DFT results

VCaSb3 in Pbcm
functional: r2SCAN+rVV10
per-atom electron population of the occupied V(3d) states: 4.0
vanadium 3d band centre (filled states only, Fermi level at zero): -1.61 eV
per-atom electron population of the occupied Sb(5s) states: 1.7
antimony 5s band centre (filled states only, Fermi level at zero): -9.34 eV
per-atom electron population of the occupied Sb(5p) states: 3.8
antimony 5p band centre (filled states only, Fermi level at zero): -2.75 eV

AlSnP14 in Pnma
functional: r2SCAN
average volume per atom: 21 Å³ per atom